Calculated properties

β-trisilicon tetranitride (P6_3/m, No. 176), Si_{N}, N site, CN = 3 (Si), d_avg = 1.73 Å, M = 0 μB (q = +1), 1 μB (q = 0)
functional: r²SCAN + one-dimensional multiphonon theory with HSE06 coupling
remark: one charge is never the lowest (negative U); depends on where the coupling is taken; such values missed their lab check badly, and real capture can be far faster
electron capture cross-section σn at 300 K via direct multiphonon emission, defect charge q = +1 before capture: 2.5e-14 cm²

monoclinic hafnium(IV) oxide, nearest-neighbor La_{Hf}–H_{i} pair, net magnetization 1 μB (q = -1), 0 μB (q = -2), metastable geometry for q = -1
functional: r²SCAN + one-dimensional multiphonon theory with HSE06 coupling
remark: one charge is never the lowest (negative U); depends on where the coupling is taken; such values missed their lab check badly, and real capture can be far faster
electron capture cross-section σn at 300 K via direct multiphonon emission, defect charge q = -1 before capture: 6.4e-18 cm²

4H-carborundum (P6_3mc, No. 186), Be_{C}, quasi-cubic (k) C site, total magnetic moment 2 μB for q = +2 and 3 μB for q = +1, metastable configuration for q = +2
functional: r²SCAN + one-dimensional multiphonon theory with HSE06 coupling
remark: it has rearranged away from the named sites; one charge is never the lowest (negative U); one vibration describes it poorly; the carrier moves to other atoms on the way, and a lower barrier may exist; the carrier changes its orbital on the way; other routes probably dominate; such values missed their lab check badly, and real capture can be far faster
electron capture cross-section σn at 300 K via direct multiphonon emission, defect charge q = +2 before capture: 4.7e-21 cm²

wurtzite GaN (P63mc), W on Ga's site, net spin 0 μB at charge +3 and 1 μB at charge +2
functional: HISS + one-dimensional multiphonon theory with HSE06 coupling
remark: from an extrapolated curve; other routes probably dominate; depends on where the coupling is taken; such values missed their lab check badly, and real capture can be far faster
electron capture cross-section σn at 300 K via direct multiphonon emission, defect charge q = +3 before capture: 9.4e-23 cm²

cubic diamond (carbon), H_{i}, spin-polarized, total moment 0 μB at charge state +1 and 1 μB at charge state 0
functional: DD-r²SCAN + one-dimensional multiphonon theory with HSE06 coupling
remark: from an extrapolated curve; other routes probably dominate; such values missed their lab check badly, and real capture can be far faster
electron capture cross-section σn at 300 K via direct multiphonon emission, defect charge q = +1 before capture: 6e-24 cm²

indium gallium zinc oxide (P2/m, No. 10), Se_{O}, cation-ordered structure, O site coordinated by 2 Ga + 2 Zn (mean distance 2.03 Å), total magnetic moment 0 μB for q = +2 and 1 μB for q = +1
functional: r²SCAN + one-dimensional multiphonon theory with HSE06 coupling
remark: one charge is never the lowest (negative U); one vibration describes it poorly; other routes probably dominate; such values missed their lab check badly, and real capture can be far faster
electron capture cross-section σn at 300 K via direct multiphonon emission, defect charge q = +2 before capture: 2.8e-16 cm²

α-aluminum(III) oxide, Cr_{Al}, spin-polarized, total moment 2 μB at charge state +1 and 3 μB at charge state 0
functional: HSE06 + one-dimensional multiphonon theory
remark: such values missed their lab check badly, and real capture can be far faster
hole-capture cross section of the 0 charge state at 300 K, direct multiphonon process: 1.3e-16 cm²
hole-capture cross section of the 0 charge state at 150 K, direct multiphonon process: 1.8e-16 cm²
hole-capture cross section of the 0 charge state at 450 K, direct multiphonon process: 1.1e-16 cm²
direct multiphonon rate coefficient for hole capture at T = 300 K into the defect with initial charge q = 0: 1.1e-09 cm³/s
Ea(σp) near 300 K, q = 0 before capture: -0.01 eV

baddeleyite (zirconium(IV) oxide), Ru_{Zr}, net magnetization 1 μB (q = -3), 0 μB (q = -4), metastable geometry for q = -4
functional: HSE06 + one-dimensional multiphonon theory
remark: one charge is never the lowest (negative U); it has rearranged away from the named sites; the repulsion is overstated; such values missed their lab check badly, and real capture can be far faster
electron capture cross-section σn at 300 K via direct multiphonon emission, defect charge q = -3 before capture: 7.5e-22 cm²
electron capture cross-section σn at 150 K via direct multiphonon emission, defect charge q = -3 before capture: 2.7e-24 cm²
electron capture cross-section σn at 450 K via direct multiphonon emission, defect charge q = -3 before capture: 9.8e-21 cm²
direct multiphonon electron capture coefficient at 300 K for the defect in charge state -3: 5e-15 cm³/s
thermal activation energy of σn near 300 K, electron capture at q = -3: 0.18 eV

diamond cubic Si (Fd-3m), interstitial Mg, net spin 0 μB at charge +2 and 1 μB at charge +1
functional: DD-r²SCAN + one-dimensional multiphonon theory with HSE06 coupling
remark: depends on the cell's size; from an extrapolated curve; other routes probably dominate; such values missed their lab check badly, and real capture can be far faster
electron capture cross-section σn at 300 K via direct multiphonon emission, defect charge q = +2 before capture: 1.2e-22 cm²

hexagonal lanthanum sesquioxide (P-3m1, No. 164), Va_{O}, O site, CN = 6 (La), d_avg = 2.73 Å, M = 1 μB (q = +1), 0 μB (q = 0)
functional: HISS + one-dimensional multiphonon theory with HSE06 coupling
remark: other routes probably dominate; such values missed their lab check badly, and real capture can be far faster
electron capture cross-section σn at 300 K via direct multiphonon emission, defect charge q = +1 before capture: 1.2e-15 cm²

α-quartz SiO2 (P3221), Y on Si's site, net spin 1 μB at charge 0 and 0 μB at charge -1
functional: DD-r²SCAN + one-dimensional multiphonon theory with HSE06 coupling
remark: it has rearranged away from the named sites; one vibration describes it poorly; from an extrapolated curve; other routes probably dominate; near or past the s-wave limit, so it only shows fast capture; such values missed their lab check badly, and real capture can be far faster
hole-capture cross section of the -1 charge state at 300 K, direct multiphonon process: 2e-19 cm²

wurtzite zinc monoxide (P6_3mc, No. 186), nearest-neighbor Va_{O}–Va_{O} pair, spin-polarized, total moment 1 μB at charge state +3 and 0 μB at charge state +2
functional: r²SCAN + one-dimensional multiphonon theory with HSE06 coupling
remark: one charge is never the lowest (negative U); the pair isn't bound at some charges; one charge would lose its carrier to a band; other routes probably dominate; such values missed their lab check badly, and real capture can be far faster
electron capture cross-section σn at 300 K via direct multiphonon emission, defect charge q = +3 before capture: 1.6e-14 cm²

beta-gallium sesquioxide (C2/m, No. 12), Ni_{Ga}, Ga site, CN = 6 (O), d_avg = 2.00 Å, M = 1 μB (q = 0), 2 μB (q = -1)
functional: r²SCAN + one-dimensional multiphonon theory with HSE06 coupling
remark: the host also self-traps holes; from an extrapolated curve; other routes probably dominate; such values missed their lab check badly, and real capture can be far faster
hole-capture cross section of the -1 charge state at 300 K, direct multiphonon process: 9.7e-15 cm²

diamond-cubic germanium (Fd-3m, No. 227), Cu_{Ge}, spin-polarized, total moment 1 μB at charge state -2 and 0 μB at charge state -3
functional: DD-r²SCAN + one-dimensional multiphonon theory with HSE06 coupling
remark: such values missed their lab check badly, and real capture can be far faster
electron capture cross-section σn at 300 K via direct multiphonon emission, defect charge q = -2 before capture: 3.4e-18 cm²

bixbyite In2O3 (Ia-3), Bi on In's site, on the In site with 6 O neighbours at a mean 2.19 Å, net spin 1 μB at charge +1 and 0 μB at charge 0
functional: DD-r²SCAN + one-dimensional multiphonon theory with HSE06 coupling
remark: from an extrapolated curve; near or past the s-wave limit, so it only shows fast capture; such values missed their lab check badly, and real capture can be far faster
electron capture cross-section σn at 300 K via direct multiphonon emission, defect charge q = +1 before capture: 2.4e-13 cm²

wurtzite AlN (P63mc), Y on Al's site next to a vacancy of Al, net spin 1 μB at charge -2 and 0 μB at charge -3, in a metastable form at charge -3
functional: HSE06 + one-dimensional multiphonon theory
remark: the carrier changes its orbital on the way; from an extrapolated curve; other routes probably dominate; depends on where the coupling is taken; such values missed their lab check badly, and real capture can be far faster
hole-capture cross section of the -3 charge state at 300 K, direct multiphonon process: 7.9e-19 cm²
hole-capture cross section of the -3 charge state at 150 K, direct multiphonon process: 4e-19 cm²
hole-capture cross section of the -3 charge state at 450 K, direct multiphonon process: 2.5e-18 cm²
direct multiphonon rate coefficient for hole capture at T = 300 K into the defect with initial charge q = -3: 7.3e-12 cm³/s
Ea(σp) near 300 K, q = -3 before capture: 0.06 eV